compound & system & method & remark & ²H quadrupole coupling C_Q (eQV_zz/h) [MHz] & EFG asymmetry parameter η \\
\hline
amorphous Ga-Zn oxide (Ga:Zn = 2:1) & H atom (neighbours Ga at 1.69 Å (which has 4 O), Ga at 1.76 Å (4 O); nearest O at 2.39 and 2.39 Å) at interstitial H (charge -1; as H on metal; nearest metals Ga at 1.7 Å, Ga at 1.8 Å, Zn at 2.7 Å, Zn at 3.0 Å and Ga at 3.1 Å) & LAK on r2SCAN geometries & such values missed their lab check, which had only other elements; a learned potential made the glass; usually not the lowest form at this charge & 0.061 & 0.50 \\
amorphous In-Zn mixed oxide with a molar In-to-Zn ratio of 5:1 & H atom (neighbours In at 1.87 Å (which has 4 O), In at 1.99 Å (5 O); nearest O at 2.69 and 2.72 Å) at interstitial H (charge -1; as H on metal; nearest metals In at 1.9 Å, In at 2.0 Å, Zn at 2.7 Å, In at 3.2 Å and In at 3.4 Å) & r2SCAN meta-GGA & such values missed their lab check, which had only other elements; a learned potential made the glass; usually not the lowest form at this charge & 0.034 & 0.77 \\
a-In–Ga–Zn–O with cation ratio In:Ga:Zn = 3:2:1 & H atom (of a hydroxyl; nearest O at 0.999 and 1.68 Å; its O has Zn at 2.08 Å (which has 4 O), In at 2.15 Å (6 O), In at 2.32 Å (6 O)) at interstitial H (charge +1; as a hydroxyl; nearest metals In at 2.5 Å, Zn at 2.5 Å, Zn at 2.8 Å, In at 2.9 Å and In at 3.0 Å) & r2SCAN meta-GGA & such values missed their lab check, which had only other elements; a learned potential made the glass & 0.200 & 0.07 \\
a-In–Ga–Zn–O with cation ratio In:Ga:Zn = 1:4:1 & H atom (neighbours Ga at 1.70 Å (which has 4 O), Zn at 1.84 Å (3 O); nearest O at 2.56 and 2.72 Å) at an O vacancy holding one H (charge +1; as H on metal; the missing O was bonded to 1 In, 1 Ga and 1 Zn; nearest metals Ga at 2.1 Å, Zn at 2.1 Å, In at 2.7 Å, Ga at 2.7 Å and Zn at 3.1 Å) & LAK on r2SCAN geometries & such values missed their lab check, which had only other elements; a learned potential made the glass & 0.069 & 0.08 \\